- hydroxylated α-Al2O3(1-102), with 4.1 terminal OH and 4.1 bridging OH per nm², reaction O-H* + HfCl4 → O-HfCl3* + HCl (first ligand exchange), in-plane supercell area 1.22 nm²: ωB97M-V//r2SCAN+rVV10 (remark: r2SCAN+rVV10 missed its lab check on barriers) activation barrier relative to an intermediate 1.81 eV, ETS relative to separated reactants -2.17 eV, reverse reaction barrier measured from an intermediate 1.73 eV, maximum uphill energy along the full pathway through desorption, from any state to any later one 1.96 eV
- Si(100)-(2×1), with one H on each dimer atom, reaction Si(nPr)(OMe)3 → Si(nPr)(OMe)2* + OMe* (opening one of the surface's Si-Si bonds; Si(nPr)(OMe)3 = trimethoxy(propyl)silane), 1.18 nm² cell: ωB97M-V//r2SCAN+rVV10 (remark: r2SCAN+rVV10 missed its lab check on barriers) transition-state energy relative to the adsorbed state 1.62 eV, ETS relative to the separated reactants 1.02 eV
- amorphous SiO2 surface with 1.4 free OH/nm², etch step (*O)3SiF + HCl(g) → (*O)2SiClF + *OH (HCl breaking the Si-O back bond), cleavage of the 1.66 Å bond of the Si initially coordinated by F at 1.58 Å and O at 1.62, 1.64 and 1.66 Å, cell area 1.45 nm²: rev-vdW-DF2//r2SCAN+rVV10 (remark: r2SCAN+rVV10 missed its lab check on barriers; one patch of a glass that a learned potential made; one site of one small amorphous model; the surface is metastable, as it has a lower form) ΔE‡ relative to the adsorbed reactants 0.85 eV, TS energy relative to isolated reactants 0.55 eV, ΔE‡_rev 1.48 eV
- amorphous Si3N4 with 4.3 NH2 and 4.3 NH per nm², reaction C2H2N3* + H2 → triazole + H* at a full inhibitor layer of 1,2,4-triazole (bound by triazole + NH2* → C2H2N3* + NH3; 3.4 per nm²), 1.16 nm² cell: rev-vdW-DF2//r2SCAN+rVV10 (remark: r2SCAN+rVV10 missed its lab check on layers' densities and losses; its edge-sharing tetrahedra may be unusually reactive; one patch of a glass that a learned potential made; the slab has a lower form) transition-state energy relative to the adsorbed state 2.88 eV, ETS relative to the separated reactants 2.78 eV, net reaction energy with reactants and products at infinite separation 0.81 eV
- Si0.5Ge0.5(100)-(2×1) slab whose dimer atoms each carry one H, reaction Si-H* + AlMe2(OiPr) → Si-AlMe(OiPr)* + CH4 (ligand exchange on a hydrogen-ended surface), in-plane supercell area 1.22 nm²: RPBE//r2SCAN+rVV10 (remark: not checked against measurements; one random arrangement of the alloy) forward reaction barrier from the adsorbed state 1.03 eV, ETS relative to separated reactants 1.45 eV, energy barrier of the reverse surface reaction, from adsorbed products 1.58 eV, maximum uphill energy along the full pathway through desorption, from any state to any later one 1.45 eV
- pristine Ru(0001), reaction SiMe2(nBu)(NMe2) → SiMe2(nBu)* + NMe2* (SiMe2(nBu)(NMe2) = butyl(dimethylamino)dimethylsilane), in-plane cell area 1.01 nm²: RPBE//r2SCAN+rVV10 (remark: r2SCAN+rVV10 missed its lab check on barriers; a lower path may exist; crowded by its periodic images) transition-state energy relative to the adsorbed state 1.38 eV, ETS relative to the separated reactants 2.36 eV